Q: What does LAK on r2SCAN geometries give for InGaZnO4 (space group R3m) with 6.25% Ce substitution on the Ga sublattice (7.7×10²⁰ cm⁻³) (crystal with Ga and Zn in separate layers, periodic array of neutral dopants, at the undoped r2SCAN lattice, no spin-orbit coupling) (remark: not checked against measurements; its carriers are neither clearly free nor bound)?
A: The ΔE_VBM (doped minus undoped, host cores aligned) is 0.004 eV, the unfolded spectral weight of the valence band maximum is 96 %, the Ce character of the VBM is 0.1 % and the exchange splitting of the valence band maximum (minority minus majority spin) is 0.001 eV.

Q: What does ωB97X-D3(BJ) give for the product complex of the gas-phase ligand exchange Ir(acac)(cod) + SiH3N(CH3)2 → Ir(N(CH3)2)(cod) + SiH3OC(CH3)(CHC(CH3)(O)) (singlet; acac: acetylacetonate, cod: 1,5-cyclooctadiene)?
A: The length of the Ir–O bond that is cleaved in the reaction is 3.78 angstrom, the Ir-O MBO (bond broken on reaction) is 0.00, the length of the Si–N bond that is cleaved in the reaction is 1.89 angstrom, the Si-N MBO (bond broken on reaction) is 0.76, the r_Ir–N (bond formed during the reaction) is 2.14 angstrom and the iridium-nitrogen bond order from Mayer analysis for the bond that the reaction forms is 0.44.

Q: What does r2SCAN with a full core hole give for an O atom (neighbours Ga at 1.95 Å (which has 5 O), Zn at 1.99 Å (4 O), In at 2.13 Å (6 O); 3.48 Å from the defect) at an O vacancy (charge 0; the missing O was bonded to 1 In and 2 Ga; nearest metals In at 1.4 Å, Ga at 2.0 Å, Ga at 2.5 Å, Zn at 3.5 Å and Ga at 3.5 Å) in amorphous In-Ga-Zn-O (In:Ga:Zn = 2:3:1) (remark: such values missed their lab check; a learned potential made the glass)?
A: The O K-edge XAS onset shift vs. the same atom in the defect-free structure is -0.24 eV and the E_centroid(with defect) − E_centroid(without defect) for the same atom's O K-edge absorption is 0.10 eV.

Task: estimate the r²SCAN result for an O atom (bonded to 1 In and 2 Ga; 3.20 Å from the defect) at an O vacancy (charge 0; the missing O was bonded to 1 In and 2 Ga; nearest metals Ga at 1.4 Å, Ga at 1.5 Å, In at 3.3 Å, In at 3.4 Å and Ga at 3.5 Å) in amorphous In-Ga-Zn-O (In:Ga:Zn = 1:2:1) (remark: not checked against measurements; a learned potential made the glass; includes a lasting rearrangement of the glass; with the core hole its sign may differ).
Answer: O 1s binding energy shift in the initial-state approximation, relative to the O mean in the pristine film -0.44 eV and initial-state O 1s core-level binding energy shift relative to the same atom in the defect-free structure -0.14 eV

Task: estimate the ωB97X-D3(BJ) result for the reactant complex of the gas-phase ligand exchange Hf(N(CH3)2)4 + SiH2I2 → Hf(N(CH3)2)3I + SiH2IN(CH3)2 (singlet).
Answer: r_Si–N (bond formed during the reaction) 1.93 angstrom and silicon-nitrogen bond order from Mayer analysis for the bond that the reaction forms 0.70

Q: What does HSE06-D3(BJ)//r2SCAN+rVV10 give for the reaction Zn (adatom) + Al (top layer) → Zn (top layer) + Al (adatom) (incorporation of an adatom) on pristine (110) facet of AlAs (1.36 nm² cell) (remark: its k-points omit Γ, so the gap may be too wide)?
A: The calculated gap of the thin slab with its surface states (with Zn as an adatom) is 1.91 eV, the highest occupied level of the slab (with Zn as an adatom, relative to vacuum) is -5.52 eV, the lowest unoccupied level of the slab (with Zn as an adatom, relative to vacuum) is -3.60 eV, the calculated gap of the thin slab with its surface states (with Zn in the top layer, and the Al atom that it displaced as an adatom nearby) is 2.05 eV, the highest occupied level of the slab (with Zn in the top layer, and the Al atom that it displaced as an adatom nearby, relative to vacuum) is -5.58 eV and the lowest unoccupied level of the slab (with Zn in the top layer, and the Al atom that it displaced as an adatom nearby, relative to vacuum) is -3.53 eV.

Task: estimate the r²SCAN result for a CuInP2S6-type monolayer of CuInP2Se6 (at +4% biaxial strain, relaxed from a polar start, dipole pointing up) (remark: not checked against measurements).
Answer: a-axis lattice constant 6.705 angstrom, thickness from atomic positions (z_max − z_min) 3.47 angstrom, 2D electric polarization along the upward surface normal 3.42 pC/m, out-of-plane electrostatic potential difference Δφ, vacuum above minus below 0.386 V and mean in-plane 2D stress (tension > 0) 2.54 N/m

Q: What does PBEsol give for Ir randomly substituted for W in W (No. 229) (3.0 per 100 lattice sites)?
A: The N(E_F) is 0.58 states/(eV atom).

Task: estimate the rev-vdW-DF2 result for an ordered monolayer of the carboxylic acid C5H10O2 (R-COOH → RCOO* + H*, R = butyl, H* on a surface anion) on bare La2O3(0001) in its hexagonal polymorph (2.99 molecules per nm², 2 per cell) (remark: this kind of calculation missed its lab check; such changes were mostly too negative; includes a rearrangement of the surface).
Answer: Φ_coated − Φ_uncoated (step in E_vac at zero band bending) -0.91 eV

Q: What does DD-PBE0 on HSE06 geometries give for a B vacancy next to a substitutional C impurity at the B site in h-BN (No. 194) (at the measured lattice, charge -1, spin 1/2, about Cs symmetry, nucleus: N with 3 B at 1.44 to 1.50 Å, 2.47 Å from the atom with the most spin)?
A: The a_iso(¹⁴N) is 8.82 MHz, the ¹⁴N anisotropic hyperfine constant b (A∥ = a + 2b) is 1.28 MHz, the ¹⁴N nuclear quadrupole coupling constant is 0.30 MHz and the Voronoi atomic spin population ρ is 0.021 electrons.

Q: What does RPBE//r2SCAN+rVV10 give for the etch step *Ga + *OH + HCl(g) + H2O(g) → *Ga-Cl + H2O(g) + H2O(g) (HCl turning OH into H2O, with H2O as the proton's relay) on GaAs(110) with Ga–OH and As–H termination, one ligand per top-layer atom (1.35 nm² cell) (remark: not checked against measurements; a higher saddle may lie on the way; a lower path may exist; the saddle covers only a later part of the step; the saddle covers only part of the step; the saddle may be that of another motion; the surface is metastable, as it has a lower form)?
A: The backward barrier from the adsorbed product state is 0.66 eV.

Q: What does r2SCAN on r2SCAN+rVV10 geometries give for the reaction Si-C + HBr → Si-Br + H-C of one molecule with one Si-C bond in amorphous SiOCN network in which 11% of the atoms are hydrogen (simulation cell Si40O40N18C10H14) (at one 1.84 Å bond picked as typical, with the attacked Si bonded to 1 O and 3 C, and the leaving C to 2 H and 2 Si at angles of 105°, 109° and 114° to the bond) (remark: barely checked against measurements; the glass is a bond-switching model; probably about 0.2 eV too low, to judge by coupled cluster on molecules; the highest of 2 saddles; a higher saddle may lie on the way)?
A: The transition state energy E_TS (referenced to the free gas and pristine glass) is 2.79 eV and the energy barrier relative to the most stable pre-reaction complex at the bond is 3.07 eV.

Q: What does r2SCAN on r2SCAN+rVV10 geometries give for one Ar atom in amorphous Y2Si2O7 (at one cell's bottleneck, in a ring of 4 Y, 2 Si and 6 O atoms, centred 1.83 Å from the nearest atom of the undisturbed glass, closest contact Ar to O 2.56 Å) (remark: not checked against measurements; a learned potential made the glass; bonds of the glass change; one of the path's saddles is unconfirmed, so the barrier may be too low)?
A: The gas permeation barrier, taken as the maximum insertion energy along the easiest path through the glass with respect to the free gas is 4.06 eV and the diffusion barrier (highest point on the lowest-barrier path through the glass, relative to the lowest-energy site) is 3.19 eV.

Task: estimate the rev-vdW-DF2 result for an ordered monolayer of the carboxylic acid C9H18O2 (R-COOH → RCOO* + H*, R = octyl, H* on a surface anion) on bare rutile GeO2(110) (2.8 molecules per nm², 1 per cell) (remark: not checked against measurements; sensitive to the slab's thickness).
Answer: monolayer formation energy per molecule from the uncoated substrate and the vapor (negative values favorable) -2.52 eV and grafting energy per unit area from the vapour onto the ungrafted surface (negative = favourable) -7.1 eV/nm²

Task: estimate the r²SCAN result for O_i point defect near the interface of a-HfO2 on a-InGaZn4O7 (0.1 Å into the amorphous HfO2 from interface 2, bonded to 1 O at charge +2, bonded to 2 Hf + 1 In at charge -2) (remark: one site in one model; the defect moves or rebonds away from this site; its depth differs with its charge; the same calculation in HSE06 missed its lab check).
Answer: disproportionation energy U_eff for 2 D^q → D^(q+1) + D^(q−1), q = 0 0.43 eV

Q: What does rev-vdW-DF2 give for an ordered monolayer of the phosphonic acid C11H25O4P (R-PO(OH)2 → RPO3H* + ½ H2, R = 11-hydroxyundecyl) on clean (110) facet of NiAl (3.46 molecules per nm², 2 per cell) (remark: this kind of calculation missed its lab check)?
A: The film thickness from the topmost atom of the uncoated substrate to the topmost atom of the monolayer, ignoring hydrogen is 13.2 angstrom.